First-principles data

CH<sub>2</sub>CHNCH<sub>2</sub> on Si-terminated NiSi<sub>2</sub>(111)
functional: optB88-vdW//rev-vdW-DF2
remark: the same calculation in rev-vdW-DF2 missed its lab check
adsorption energy (negative if bound): -1.96 eV
formation energy (against CH4(g), NH3(g) and H2(g)): 2.96 eV

SiCl<sub>2</sub>/hydroxylated m-HfO<sub>2</sub>(-111), OH density 2.3 nm⁻² terminal and 2.3 nm⁻² bridging, associative (non-dissociative) adsorption at 0.76 nm⁻²
functional: ωB97M-V//r²SCAN+rVV10
remark: not checked against measurements; at best metastable, as a reacted form is lower in r2SCAN+rVV10
adsorption energy (negative if bound): -1.73 eV

CHF<sub>3</sub> adsorbed on bare rutile-phase TiO<sub>2</sub>(110), associative (non-dissociative) adsorption at 0.87 nm⁻²
functional: r²SCAN+rVV10
remark: not checked against measurements; depends on the slab's thickness
adsorption energy (negative if bound): -0.67 eV

MoF<sub>6</sub>/TiN(100) adsorption system with a bare substrate, associative (non-dissociative) adsorption at 0.86 nm⁻²
functional: rev-vdW-DF2
remark: the same calculation in r2SCAN+rVV10 missed its lab check
adsorption energy (negative if bound): -4.06 eV

adsorption structure of AlCl3 on bare, non-hydroxylated α-Al2O3(0001), non-dissociative adsorption, θ = 0.73 nm⁻²
functional: RPBE-D3//r²SCAN+rVV10
remark: not checked against measurements; counts from the monomer, though the vapour can be largely dimers
adsorption energy (negative if bound): -5.08 eV

SiH(NMe2)3 adsorbed on bare β-Ga2O3(010), associative (non-dissociative) adsorption at 0.73 nm⁻²
functional: HSE06-D3//r²SCAN+rVV10
remark: not checked against measurements; the surface is metastable, as it has a lower form; at best metastable, as a reacted form is lower in r2SCAN+rVV10
adsorption energy (negative if bound): -3.36 eV

NH<sub>2</sub>/monolayer WSe<sub>2</sub>, freestanding, associative (non-dissociative) adsorption at 0.66 nm⁻²
functional: rev-vdW-DF2//r²SCAN+rVV10
remark: not checked against measurements
adsorption energy (negative if bound): -0.26 eV

nitrogen adatom on the clean Cu<sub>2</sub>O (111) surface, adsorbate loading of 0.81 per nm²
functional: rev-vdW-DF2//r²SCAN+rVV10
remark: not checked against measurements; distant slab atoms move, so it may depend on the cell's size; the surface is metastable, as it has a lower form
adsorption energy (negative if bound): -2.82 eV
adsorption energy (against half a free N2 molecule): 2.33 eV

CF<sub>2</sub> adsorbed on the clean La<sub>2</sub>O<sub>3</sub>(0001) surface of the hexagonal phase, associative (non-dissociative) adsorption at 0.83 nm⁻²
functional: r²SCAN+rVV10 in VASP
remark: not checked against measurements; at best metastable, as a reacted form is lower in r2SCAN+rVV10
adsorption energy (negative if bound): -2.01 eV

atomic chlorine on an unsupported MoS<sub>2</sub> monolayer, adsorbate loading of 0.72 per nm²
functional: rev-vdW-DF2//r²SCAN+rVV10
remark: not checked against measurements
adsorption energy (negative if bound): -0.98 eV
adsorption energy (against half a free Cl2 molecule): 0.44 eV

RuCp2 adsorbed on a free monolayer of WS2, associative (non-dissociative) adsorption at 0.72 nm⁻²
functional: RPBE-D3//r²SCAN+rVV10
remark: not checked against measurements
adsorption energy (negative if bound): -0.48 eV

CuO on Cu(111)
functional: optB88-vdW//rev-vdW-DF2
remark: the same calculation in rev-vdW-DF2 missed its lab check
adsorption energy (negative if bound): -4.00 eV
formation energy (against Cu(s), H2O(g) and H2(g)): 1.48 eV

CH3CH(CH3)OH adsorbed on Si-terminated C54-TiSi2(111)
functional: optB88-vdW//rev-vdW-DF2
remark: the same calculation in rev-vdW-DF2 missed its lab check
adsorption energy (negative if bound): -0.62 eV
formation energy (against CH4(g), H2O(g) and H2(g)): 1.50 eV

octafluorocyclobutane adsorbed on bare monoclinic ZrO2(-111), associative (non-dissociative) adsorption at 0.75 nm⁻²
functional: HSE06-D3//r²SCAN+rVV10
remark: not checked against measurements
adsorption energy (negative if bound): -0.52 eV

CH3NH2 adsorbed on Al-terminated θ-CuAl2(001)
functional: r²SCAN+rVV10//rev-vdW-DF2
remark: the same calculation in rev-vdW-DF2 missed its lab check
adsorption energy (negative if bound): -1.23 eV
formation energy (against CH4(g), NH3(g) and H2(g)): -0.08 eV

3-hexyne adsorbed on amorphous Si3N4 with 4.3 NH2 and 4.3 NH per nm², associative (non-dissociative) adsorption at 0.86 nm⁻²
functional: RPBE-D3//r²SCAN+rVV10
remark: not checked against measurements; one small patch, and a learned potential made the glass; the surface is metastable, as it has a lower form; at best metastable, as a reacted form is lower in r2SCAN+rVV10
adsorption energy (negative if bound): -0.78 eV